DFT results

| formula | symmetry | case | method | result | expt. |
|---|---|---|---|---|---|
| monoclinic RbInSeS | P2/m | - | GW (G₀W₀@r2SCAN) | computed band-gap energy 2.49 eV | - |
| tetragonal intermetallic Zr4AgZn | P4/mmm | - | PBEsol | C33 127.6 GPa; C44 71.44 GPa; Poisson's ratio (Hill) 0.340; isotropic aggregate V_P 4.687 km s⁻¹; shear sound speed (polycrystalline) 2.309 km s⁻¹; Θ_D (elastic) 283.9 K | - |
| CBiO3 | - | 2D sheet | r2SCAN | ionization energy 5.63 eV | - |
| SnS2 | Fd-3m | - | HSE06 | ΔH_f -0.41 eV/atom | SnS2 (P-3m1): formation enthalpy -153.6 kJ/mol (298 K) |
| orthorhombic intermetallic Ti3TaMo8 (001) | Immm | film thickness 14.3 Å | r2SCAN | mean NN distance 2.635 Å; film thickness (nucleus to nucleus) 12.79 Å; shortest nearest-neighbor distance 2.439 Å | - |
| BaYZn2Ge2 | P63/mmc | neutral Ba-on-Y antisite, 36-atom cell, from the pure elements | SevenNet-l3i5 (machine-learned potential) | ΔE_f 1.15 eV | - |
| rhombohedral Na2AgSbBr6 | R3 | - | SCAN | computed maximum gap around the Fermi energy 2.099 eV; computed E_gap (HOMO-LUMO) 2.099 eV | - |
| tetragonal Mg3Ge2 (magnesium germanide) | P43212 | (101) surface, film thickness 9.9 Å | HSE06 | workfunction 3.90 eV | - |
| monoclinic intermetallic Fe2Pd3Ni (100) | C2/m | film thickness 11.8 Å | BEEF-vdW | magnetic moment 1.32 Bohr magnetons per atom | - |
| BiSb3Te6 | Imm2 | (100) surface, 8.7 Å film | AM05 | workfunction 4.33 eV | - |
| orthorhombic RbAgO2 (rubidium silver oxide) | Pmmm | - | PBEsol | K_0 48 GPa | - |
| orthorhombic SrCa2In2Ge (strontium calcium indium germanide) | Cmcm | - | r2SCAN | ΔH_f -0.61 eV/atom | - |